Computed values

Hf4SiB7 in #187, spin-orbit: if heavy
functional: the Boltzmann equation for a metal (r2SCAN, scaled by Ziman's formula, with PBEsol's spin-orbit correction)
phonon-limited resistivity at 77 K from the Ziman formula (r2SCAN, including any spin-orbit correction): 0.74 micro-ohm cm

TaWMo2 in #225, spin-orbit: if heavy
functional: the Boltzmann equation for a metal (r2SCAN, scaled by Ziman's formula, with PBEsol's spin-orbit correction)
phonon-limited resistivity at 77 K from the Ziman formula (r2SCAN, including any spin-orbit correction): 0.62 micro-ohm cm